DFT results

B-Nb2O5 / HSE06 / theoretical largest spacing between adjacent energy levels near the Fermi level 4.110 eV / theoretical gap between the highest occupied and lowest unoccupied levels 4.110 eV; vs lab value: Nb2O5 (phase not stated): band gap 3.4 eV (approximate)
hexagonal AlLa3MnS7 (P63) / HSE06 (remark: not the ground state) / theoretical largest spacing between adjacent energy levels near the Fermi level 2.671 eV / theoretical gap between the highest occupied and lowest unoccupied levels 2.671 eV / maximum local spin moment 4.500 Bohr magnetons